{"compound": "Si (silicon)", "system": "platinum–nitrogen complex (PtSi–NSi), charge +1, C3v symmetry, local vibrational mode: the only one, 2-fold degenerate", "method": "RPBE at r2SCAN's lattice", "harmonic mode frequency ω at a supercell size of 64 sites [cm⁻¹]": 557}
{"compound": "α-cristobalite SiO2(101) slab bearing 4.9 single silanols (≡Si-OH) per square nanometer of surface", "system": "band of the torsion of OH bonded to Si (the 3rd highest in wavenumber of 3 such; one mode per cell) at the reacting site after the step O-H* + SiMe2(NMe2)2 → O-SiMe(NMe2)2* + CH4, simulation cell of 1.6 nm²", "method": "rev-vdW-DF2", "remark": "such values missed their lab check in r2SCAN+rVV10; the product may have lower forms; less sure, as it couples to atoms that were held", "harmonic frequency [cm⁻¹]": 617}